When As3Ga7NP3 (R3m) is calculated with TASK, the theoretical band-gap energy is 0.00 eV.
We ran HSE on CoS5U2 (C2/c) (+3% equibiaxial strain in (001)) (remark: doubtful) and found that its theoretical band-gap energy is 1.13 eV.
When Al5AsGaP5 (P1) is calculated with HSE, the a is 5.507 Å, the b-axis length is 6.745 Å, the unit-cell parameter c is 7.790 Å, the volumetric mass density is 2.878 g/cm3 and the ⟨dNN⟩ is 2.376 Å.
When BiCl6V (R-3) (+2% axial strain in the [0001] direction) is calculated with SevenNet-0 (machine-learned potential), the V/N is 27.1 Å³ per atom.
We ran revTPSS on CsCl-type AlIr (at 12 GPa) and found that its theoretical band-gap energy is 0.00 eV.
When Ga4MoTiV (I-4m2) is calculated with LDA+SOC, the V/N is 14.5 Å³ per atom.
We ran SevenNet-0 (machine-learned potential) on CrB-type yttrium monosilicide and found that its Hill shear modulus is 36.84 GPa, its aggregate Young's modulus Y (VRH) is 97.10 GPa, its ν_VRH is 0.318, its longitudinal sound velocity vl (polycrystalline) is 5.561 km s⁻¹, its shear sound speed (polycrystalline) is 2.874 km s⁻¹ and its Debye temperature from elastic constants is 343.0 K.
We ran r²SCAN on AgCMnSc2 (P4/mmm) (strained +0.75% in shear between [001] and [110]) and found that its R at 589 nm is 38.68 %, its n(589 nm) is 2.583, its k at 589 nm is 2.002, its n(193 nm) is 1.545 and its k at 193 nm is 1.877.
When AsBa (P-6m2) is calculated with GGA-PBEsol, the Hill shear modulus is 16.53 GPa, the aggregate Young's modulus Y (VRH) is 42.93 GPa, the C11 is 67.33 GPa, the C12 is 41.20 GPa and the C13 is 15.19 GPa.
When As3B7Sb4 (R3) is calculated with vdW-DF-cx (remark: doubtful: the k-points may have missed a band edge, or a crossing of bands), the theoretical min. direct gap is 2.143 eV.
We ran PET-MAD-S 1.6 (machine-learned potential) on AcBiK2Se4 (P2/m) and found that its Hill shear modulus is 19.81 GPa, its aggregate Young's modulus Y (VRH) is 49.29 GPa, its ν_VRH is 0.244, its longitudinal sound velocity vl (polycrystalline) is 3.324 km s⁻¹, its shear sound speed (polycrystalline) is 1.934 km s⁻¹ and its Debye temperature from elastic constants is 200.1 K.
We ran rev-vdW-DF2 on C6H12S2 (P-1) and found that its theoretical band-gap energy is 2.19 eV.
When Cd8NbTi (P4/m) is calculated with HSE (remark: doubtful: it includes the strain energy of another functional's geometry), the formation energy from the elements is 0.17 eV atom⁻¹.
When AlMg2 (Cmcm) is calculated with r²SCAN, the theoretical band-gap energy is 0.00 eV.
We ran rVV10 on C8H26Al2N4 (P-1) (remark: doubtful: the cell isn't fully relaxed) and found that its V/N is 8.2 Å³ per atom.
When HfRb4Se4 (I-42m) (+2.25% equibiaxial strain in (001), other strain components zero) is calculated with HSE, the theoretical band-gap energy is 2.90 eV.